Calculated properties

## Fe2SeTe in P4mm, -2.4% biaxial strain in the (001) plane
rev-vdW-DF2 results
density of states N(E) averaged over approximately EF ± 0.2 eV: 0.703 states/eV per atom
average Fermi velocity: 2.752 10⁵ m/s
spin polarization near the Fermi level: 3.00 %
maximum local spin moment: 1.799 μ_B
ΔE vs. the undeformed cell: 12.01 meV per atom
average of the two in-plane principal stresses (tension taken as positive): -4.298 GPa

## GeHfN₈Si₄ in R3m, rhombohedral
GFN1-xTB (tight binding) results
elastic stiffness coefficient c13: 115.4 GPa
elastic stiffness coefficient c33: 373.9 GPa
elastic stiffness coefficient c44: 132.1 GPa